First-principles data

Calculations on CuAl2SbO6 (P3) with r2SCAN+rVV10 yield a D_calc of 5.57 g/cc, an E_compound − E_competing phases of 76 meV per atom and an energy of cohesion of 5.44 eV per atom.
Calculations on V₃Mg₄O₇ (No. 148) with r2SCAN+U yield a D_calc of 4.46 g/cc and an E_compound − E_competing phases of 1 meV per atom.
Calculations on Bi₂PdMn₂ (No. 10) with r2SCAN+rVV10 yield a D_calc of 9.36 g/cc, an E_compound − E_competing phases of 53 meV per atom, an energy of cohesion of 3.48 eV per atom and a N(EF) of 0.44 per eV per atom.
Calculations on PtScAs (No. 62) with r2SCAN+rVV10 yield a D_calc of 10.33 g/cc, an E_compound − E_competing phases of 79 meV per atom, an energy of cohesion of 5.66 eV per atom and a N(EF) of 0.03 per eV per atom.
Calculations on Ge₃WN₄ (No. 173) with r2SCAN yield a D_calc of 4.92 g/cc, an E_compound − E_competing phases of 331 meV per atom and an energy of cohesion of 4.78 eV per atom.
Calculations on InTa3N6 (Cmcm) with r2SCAN yield a D_calc of 9.22 g/cc, an E_compound − E_competing phases of 214 meV per atom and an energy of cohesion of 6.33 eV per atom.
Calculations on Cu₂GeSb₂S₆ (No. 36) (spin-restricted) with optB86b-vdW yield a D_calc of 4.08 g/cc.
Calculations on Ga₂CuSi₂N₅ (No. 187) with r2SCAN yield a D_calc of 4.93 g/cc, an E_compound − E_competing phases of 337 meV per atom and an energy of cohesion of 4.81 eV per atom.
Calculations on Sn₂Sr₂Te (No. 166) with r2SCAN yield a D_calc of 5.16 g/cc, an E_compound − E_competing phases of 16 meV per atom, an energy of cohesion of 3.64 eV per atom and a N(EF) of 0.01 per eV per atom.
With r2SCAN+rVV10, we obtain for SnGa₂O₃ (No. 4) a D_calc of 6.35 g/cc, an E_compound − E_competing phases of 47 meV per atom, an energy of cohesion of 4.76 eV per atom and a N(EF) of 0.09 per eV per atom.
Calculations on FeKSeS (No. 9) with r2SCAN+rVV10 yield a D_calc of 3.34 g/cc, an E_compound − E_competing phases of 1 meV per atom and an energy of cohesion of 3.88 eV per atom.
Calculations on AuMgCuO₂ (No. 38) with r2SCAN yield a D_calc of 9.05 g/cc, an E_compound − E_competing phases of 41 meV per atom, an energy of cohesion of 4.40 eV per atom and a N(EF) of 0.14 per eV per atom.